DFT results

r2SCAN run on Dy5Tl3 in P63/mcm, (10-12) surface finished: work function = 3.7 eV